* hydrogen-terminated silicon (110) with one Si-H bond per top-layer atom, etch step (*Si)Si(OH)3 + H2O(g) → *SiH + Si(OH)4(g) (H2O breaking the last Si-Si back bond; once the site has reacted with 2 H2O), in-plane cell area of 1.25 nm²: r²SCAN+rVV10 (remark: its k-points omit Γ, so the gap may be too wide) vacuum-aligned HOMO level of the starting slab -5.21 eV, slab LUMO energy vs. vacuum before the reaction step -3.14 eV
* aluminum arsenide, Vac_As–Be_Al center, defect charge +2, point group C3v: RPBE at r²SCAN's lattice ⟨d(Be–As)⟩ (defect Be, 3 neighbors, 64-site cell, 1 k-point) 2.200 Å
* free-standing ZrO2 slab (parent phase: monoclinic P21/c, orientation: (-111), cation layers: 3), H2O adsorbed on both faces, 4 per 44 Å² on each: one-shot HSE06 on r²SCAN+rVV10 orbitals and geometries (remark: not checked against measurements; some molecules are loosely bound and turn easily; sensitive to the arrangement of H; the k-mesh can miss a band edge) bulk-referenced EA on the higher-vacuum-level side of the slab 1.05 eV
* 4H-SiC in P63mc, Rh on Si's site, 4H polytype, charge -1, spin 1, on the hexagonal site of Si, about Cs symmetry, nucleus: Si with 4 C at 1.85 to 1.89 Å, 3.08 Å from the atom with the most spin, mean of 2 alike: DD-PBE0 on HSE06 geometries (remark: the ground state is unsure; the isotropic part lacks core polarization) isotropic ²⁹Si hyperfine parameter A_iso -8.75 MHz, silicon-29 dipolar hyperfine coupling constant (A∥ − A_iso)/2 -0.43 MHz
* bare cubic TaN(100), distorted, F atom (bonded to W) of intact adsorbed WF6, coverage 0.65 per nm²: PBEsol ΔSCF on r²SCAN+rVV10 geometries (remark: its lab check passed, but had no case like this; the thin slab distorts; the surface is metastable, as it has a lower form; a lower magnetic state wasn't used; the slab is probably too thin, so it may be 0.4 eV off; a bond of the surface opens) F 1s binding energy (referenced to the Fermi level, calibrated to one measured line) 683.57 eV
* monoclinic HfO2 in P21/c, C on O's site next to a vacancy of O, on the O site with 3 Hf neighbours at a mean 2.08 Å and the O site with 3 Hf neighbours at a mean 2.08 Å, net spin 1 μB at charge +3 and 0 μB at charge +2, in a metastable form at charge +2: HISS (remark: it has rearranged away from the named sites; one charge is never the lowest (negative U); such values missed their lab check) ΔE_rel at q = +3, initial geometry q = +2 1.38 eV, Huang–Rhys factor in charge state +3, starting from the geometry of charge state +2 46, effective phonon energy ħΩ in charge state +3, along the +3/+2 configuration coordinate 26 meV, ΔE_rel at q = +2, initial geometry q = +3 1.14 eV, Huang–Rhys factor in charge state +2, starting from the geometry of charge state +3 39, effective phonon energy ħΩ in charge state +2, along the +3/+2 configuration coordinate 24 meV
* free-standing Hf0.5Zr0.5O2 slab (parent phase: monoclinic P21/c, orientation: (-111), cation layers: 5), alternately stacked Hf and Zr planes, NH replacing O at a coverage of 4 per 44 Å² cell on each face: r²SCAN+rVV10 (remark: not checked against measurements) interlayer spacing between cation layers 1 and 2 (numbered from the surface, averaged over both faces) 3.127 Å, interlayer spacing between cation layers 2 and 3 (numbered from the surface, averaged over both faces) 3.158 Å
* gas-phase reaction Sn(NH2)Cl + NH3 → Sn(NH2)2 + HCl: ωB97M-V//ωB97X-D3(BJ) ΔH of reaction at 298 K 100.1 kJ/mol, molar Gibbs energy change on reaction at 100 °C and a pressure of 1 bar 102.4 kJ/mol, molar Gibbs energy change on reaction at 200 °C and a pressure of 1 bar 102.6 kJ/mol, molar Gibbs energy change on reaction at 300 °C and a pressure of 1 bar 102.6 kJ/mol, molar Gibbs energy change on reaction at 400 °C and a pressure of 1 bar 102.4 kJ/mol
* MoOI3(ads) on the mixed Mo–Si termination of tetragonal MoSi2(110): optB88-vdW//rev-vdW-DF2 (remark: the same calculation in rev-vdW-DF2 missed its lab check) energy of adsorption (negative = exothermic) -5.37 eV, ΔE_form (ref. Mo(s), HI(g), H2O(g), H2(g)) -6.44 eV
* beta-gallium(III) oxide in C2/m, Zn_Ga–Ge_Ga center, lowest formation energy configuration for each q: DD-r²SCAN (remark: the supercell may bias an open shell's anisotropy; not checked against measurements) formation energy shift per percent of tensile biaxial (001) strain, q = +1, at EF = EV -71 meV/%, rate of change of formation energy with axial tensile strain, stress applied along [100] only, charge +1, electron chemical potential at the valence band maximum -40 meV/%
* the aqueous cleavage of the Si-N bond of SiF3-NHSiH3 (a cluster model of silicon nitride) by H2SO4, 3 further explicit waters, etchant at 1 mol/L, its parts already together, associative path: r²SCAN-D4/SMD//B3LYP-D4 (remark: this method missed its lab check; counts from a minimum that may not be reached; rough, as its top isn't a saddle; ωB97M-V's Si-N barriers are far below those from measured etch rates) Δ‡G at 25 °C (greatest increase from the reactants or any preceding local minimum, counting those off the path) 50.3 kJ/mol, log10 of the reaction rate per bond in 1/s from the Eyring equation at 25 °C with the preassociated etchant complex at 1 M 4.0
* ruthenium aluminide in Pm-3m, Al lattice sites left vacant at random, 24% of Al sites or 11.8 defects per 100 total sites, initial magnetic moments parallel: GGA-PBEsol (remark: relaxed without spin) typical Al–Al NN distance 2.80 Å, typical interatomic distance from aluminum to the closest ruthenium atom 2.50 Å, typical Ru–Ru NN distance 2.64 Å
* isolated Rh adatom on Hf(0001): GGA-PBEsol (remark: the same calculation in r2SCAN+rVV10 missed its lab check on metal adatoms) Ead, free-atom reference (negative for exothermic adsorption) -7.661 eV
* gaseous BiOCl, name: chlorooxobismuth: binary-encounter-Bethe (BEB) theory on G0W0 levels//ωB97X-D3(BJ) (remark: this method missed its lab check) σ_max (total electron-impact ionization) 9.87 Å²
* pristine Mo(110), Al atom (in C2H6Al; bonded to 2 C, and to 3 Mo of the surface) of the adsorbed product of the step AlHMe2 → AlMe2* + H*, adsorption density 0.89 nm⁻²: RPBE ΔSCF on r²SCAN+rVV10 geometries (remark: not checked against measurements; the product may have lower forms) core-level Al 2p3/2 binding-energy shift (relative to Al bonded to H and 2 C in gaseous AlHMe2, after adding the adsorbate-free surface's work function) -3.00 eV
* copper dialuminide in I4/mcm, free-standing (110) nanofilm (thickness 3.11 nm), 29-atomic-layer slab with two Al-terminated surfaces, each cleaved 1.35 Å above the underlying Al layer, top side carrying an ordered N adlayer of 4.9 × 10¹⁴ atoms/cm²: r²SCAN density of states at the Fermi energy per conductor atom 0.349 states/(eV atom)
* K on W's site in amorphous WSi2, mean over sites: PBEsol on r²SCAN geometries (remark: not checked against measurements; a learned potential made the glass; only 2 sites gave a value; sites were chosen for an easy hop of the host's atom) energy barrier for hopping into an adjacent W vacancy 1.44 eV
* amorphous In-Ga-Zn-O (In:Ga:Zn = 3:1:1), Ga atom (neighbours O at 1.82, 1.83 and 1.84 Å; H at 1.59 Å; nearest metal In at 2.84 Å; 1.59 Å from the defect) at an O vacancy holding one H (charge +1; as H on metal; the missing O was bonded to 2 In, 1 Ga and 1 Zn; nearest metals Ga at 1.8 Å, Zn at 2.3 Å, In at 2.6 Å, In at 2.9 Å and In at 3.1 Å): r²SCAN ΔSCF (remark: not checked against measurements; a learned potential made the glass; without the cell's charged background, about 0.2 eV higher per unit of positive charge) Ga 2p chemical shift in binding energy, referenced to the average of all Ga sites in the defect-free film -0.15 eV
* a-InGaZnO4 terminated by OH at an areal density of 6.9 nm⁻², band of the W-F stretch of F bonded to W (the higher in wavenumber of 2 such; one mode per cell) at the reacting site before the step O-H* + O-WF5* → (O)2WF4* + HF (earlier: WF6 binds at O-H and loses F as HF), simulation cell of 1.2 nm²: rev-vdW-DF2 (remark: one small patch, and a learned potential made the glass) average length of the bonds undergoing the stretching vibration 1.878 Å
* the gas-phase protolysis Si(CH3)3(N(CH3)2) + HBr → SiBr(CH3)3 + HN(CH3)2: CCSD(T)//ωB97X-D3(BJ) ΔH of reaction at 298 K -49.6 kJ/mol
* gallium nitride, Vac_Ga–Be_Ga center, spin state with total moment 2 μB for defect charge +2 and 1 μB for defect charge +1: HISS (remark: the same atoms are lower as another defect; such values missed their lab check) spectral width of the emission at T = 0 K (e⁻ capture, initial q = +2) 0.45 eV
* product complex formed when Hf(N(CH3)2)4 is protonolyzed by HCOOH in the gas phase to Hf(N(CH3)2)3(HCOO) and HN(CH3)2, singlet state: ωB97X-D3(BJ) hafnium–nitrogen distance for the bond that the reaction cleaves 2.49 Å, Hf-N Mayer bond order (bond broken by the reaction) 0.30, hydrogen–oxygen distance for the bond that the reaction cleaves 2.74 Å, H-O Mayer bond order (bond broken by the reaction) 0.00, Hf–O distance (bond formed in the reaction) 2.29 Å, Hf-O MBO (bond formed on reaction) 0.91
* Cl_O in amorphous In-Ga-Zn-O (In:Ga:Zn = 2:1:2), original O-site coordination: 1 Zn + 2 In at 1.98, 2.08 and 2.09 Å, respectively: r²SCAN (remark: a learned potential made the glass; not checked against measurements; one site in one model) Fermi level, counted upwards from the conduction band minimum, at which the ion takes two electrons and parts into a neutral O vacancy and a distant ion (charge +1) 0.59 eV
* divanadium nitride in P-31m, In_i diffusion: r²SCAN Bader charge on In at the saddle point -0.01 e, magnetic moment of In at the transition state 0 μ_B, transition-state relaxation volume 19.3 Å³, minimum In-V distance at the transition state 2.34 Å, minimum In-N distance at the transition state 2.37 Å
* Ir(100) with adsorbed CC(C)O: rev-vdW-DF2 (remark: this method missed its lab check) formation energy taking CH4(g), H2O(g) and H2(g) as reference states 4.51 eV
* monoclinic (P21/c) ZrO2 with Mg on 3.12% of the cation sites and W on 3.12% of the cation sites, stress-free, one quasi-random Zr30MgWO64 cell: GGA-PBEsol (remark: not checked against measurements) ΔE relative to the polar Pca2_1 phase -50.5 meV per formula unit
* aluminum antimonide in F-43m, Sb_Al at the ISF on the (111) plane, q = 0, with respect to the same defect in the bulk: HSE06 on r²SCAN geometries (VASP) (remark: not checked against measurements) relative energy of the site with local hexagonal stacking 0.5 Å from the fault midplane on the cation-face side -0.174 eV, segregation energy E_seg (negative if favourable) in locally hexagonal stacking, 3.1 Å from the fault centre on the anion-face side -0.038 eV
* hydroxylated α-Al2O3(0001), with 15.3 bridging OH per nm², reaction O-H* + AlMe2Cl → O-AlMe2* + HCl (first ligand exchange), 1.37 nm² cell: HSE06-D3(BJ)//r²SCAN+rVV10 theoretical HOMO–LUMO gap of the thin slab before reaction (including surface states) 5.65 eV, vacuum-referenced highest occupied level of the unreacted slab -6.33 eV, energy of the slab's lowest unoccupied state relative to the vacuum level before reaction -0.68 eV, theoretical E_LUMO − E_HOMO of the thin slab after the step (surface states counted, any volatile product removed) 4.92 eV, position of the slab's highest filled level on the vacuum scale following the reaction and release of any volatile product -6.10 eV, E_LUMO − E_vac of the slab after reaction, with any gaseous byproduct removed -1.19 eV
* near-interface oxygen interstitial in a-SiO2/ML-MoS2, 0.2 Å into the monolayer MoS2 from interface 1, bonded to 1 S at charge 0, bonded to 1 S at charge -2, Fermi level at the VBM of monolayer MoS2, against O2 molecules: HISS (remark: one site in one model; not checked against measurements) E^f (q = 0) -0.56 eV
* surface Ni(CH2CHCH2)2 splitting into Ni(CH2CHCH2) and CH2CHCH2, all adsorbed, on Ni/Si-terminated NiSi(111) precovered with 2.6 N(CH3)2 per nm², A = 1.16 nm²: optB88-vdW//rev-vdW-DF2 (remark: the same calculation in rev-vdW-DF2 missed its lab check on clean surfaces' barriers; the layer rearranges into a higher form than its reference, and a lower one may exist; any barrier to entering the layer is left out; no saddle was found on the path) highest energy on the proposed pathway, relative to the vapor-phase reactant -1.28 eV
* monoclinic (P21/c) HfO2 with N on 1.56% of the anion sites and F on 1.56% of the anion sites, stress-free, Hf32O62NF cell: HSE06 on r²SCAN+rVV10 geometries (remark: not checked against measurements) ΔE_HOMO relative to the polar Pca2_1 phase, aligned at the anions -0.03 eV, conduction band edge relative to that of the polar Pca21 phase, with levels aligned at the anions -0.35 eV
* 2H-tungsten disulfide, H_i–Mo_W center, 2H polytype, at the measured lattice, charge -1, Cs symmetry, local vibrational mode: the highest of 4, mainly a stretch of S-H: r²SCAN (remark: rough, as the stretch pulls hard on its neighbours) Δω_harm (H→D at the defect) -486.9 cm⁻¹, harmonic isotopic frequency ratio ω_H/ωD (D substituted for the H atom of the defect) 1.399, vibrational isotope shift Δν in the harmonic approximation with one S lying 1.45 Å from the defect's H changed from ³²S to ³⁴S -1.0 cm⁻¹